{"compound": "Ta6ON5", "space_group": "I4/mmm", "method": "DFT (r2SCAN)", "N(E) within ~0.4 eV of EF [states/eV per atom]": 0.499}
{"compound": "ordered Hf2.5Ti1.5W3", "space_group": "Pm", "method": "hybrid DFT (HSE06)", "N(E) within ~0.4 eV of EF [states/eV per atom]": 0.856}